{"formula": "rhombohedral TiFe8Ru2Si9", "sg": "R-3m, No. 166", "case": "spin-orbit: if heavy", "xc": "isotropic Eliashberg theory in r2SCAN", "superconducting temperature by isotropic Eliashberg theory in r2SCAN, with any correction for spin-orbit coupling [K]": 0.0}
{"formula": "CuBe", "sg": "Pm-3m", "case": "spin-orbit: if heavy", "xc": "isotropic Eliashberg theory in r2SCAN", "superconducting temperature by isotropic Eliashberg theory in r2SCAN, with any correction for spin-orbit coupling [K]": 0.0}